DFT results

DFT (r2SCAN) run on corundum-type Nb2Co4O9 (remark: in its own antiferromagnetic order) finished: total magnetic moment per atom = 0.00 μB per atom
optB86b-vdW run on beta-FeSi2 finished: total magnetic moment per atom = 0.00 μB per atom
BLYP run on Cu3MgO6H6Cl2 in P-3m1 (remark: in its own antiferromagnetic order) finished: total magnetic moment per atom = 0.00 μB per atom
r²SCAN0 run on CuSO4 in Pnma (remark: in its own antiferromagnetic order) finished: total magnetic moment per atom = 0.00 μB per atom
vdW-DF3-opt2 run on PbFeO4B in Pnma (remark: in its own antiferromagnetic order) finished: total magnetic moment per atom = 0.00 μB per atom
PBE+U run on spinel MnFe2O4 in Fd-3m finished: total magnetic moment per atom = 0.71 μB per atom; vs experimental value: saturation moment per atom = 0.669 μB (spinel, ceramic, extrapolated to 0 K, fired at 1330 C in CO2/H2 = 100)
r²SCAN+D4 run on cubic perovskite KMnF3 in Pm-3m (remark: in its own antiferromagnetic order) finished: total magnetic moment per atom = 0.00 μB per atom
HSE06+D3 run on CoLuC2 in Amm2 finished: total magnetic moment per atom = 0.00 μB per atom
RPBE run on cattierite (CoS2) finished: total magnetic moment per atom = 0.33 μB per atom; vs experimental value: saturation moment per atom = 0.293 μB (pyrite)
r²SCAN+rVV10 run on L12 Rh3Ta finished: total magnetic moment per atom = 0.00 μB per atom
revTPSS run on tetragonal Fe2B finished: total magnetic moment per atom = 1.27 μB per atom; vs experimental value: saturation moment per atom = 1.27 μB (0 K, absolute saturation)
PBE0 run on CoTa2O6 in P42/mnm (remark: in its own antiferromagnetic order) finished: total magnetic moment per atom = 0.00 μB per atom
PBE0 run on sphalerite-type CuF finished: total magnetic moment per atom = 0.00 μB per atom
hybrid DFT (HSE06) run on MnSO4 in Cmcm (remark: in its own antiferromagnetic order) finished: total magnetic moment per atom = 0.00 μB per atom
optB88-vdW run on UO2 in Fm-3m finished: total magnetic moment per atom = 0.67 μB per atom
HSEsol run on orthorhombic CuGeO3 (remark: in its own antiferromagnetic order) finished: total magnetic moment per atom = 0.00 μB per atom
optB88-vdW run on CoB in Pnma finished: total magnetic moment per atom = 0.00 μB per atom
BLYP run on Eu3S4 in I-43d finished: total magnetic moment per atom = 2.71 μB per atom
hybrid DFT (HSE06) run on perovskite OsNaO3 (remark: in its own antiferromagnetic order) finished: total magnetic moment per atom = 0.00 μB per atom
vdW-DF2 run on AlB2-type MnB2 in P6/mmm (remark: in its own antiferromagnetic order) finished: total magnetic moment per atom = 0.00 μB per atom; vs experimental value: saturation moment per atom = 0.19 μB (per Mn atom, corrected for Mn3B4 impurity)
HSEsol run on Nb2Mn4O9 in P-3c1 (remark: in its own antiferromagnetic order) finished: total magnetic moment per atom = 0.00 μB per atom
B3LYP run on B2 CoTi in Pm-3m finished: total magnetic moment per atom = 0.45 μB per atom
r²SCAN+D3 run on beta-FeSe in P4/nmm (remark: in its own antiferromagnetic order) finished: total magnetic moment per atom = 0.00 μB per atom
revPBE run on CuCa2O3 in Immm (remark: in its own antiferromagnetic order) finished: total magnetic moment per atom = 0.00 μB per atom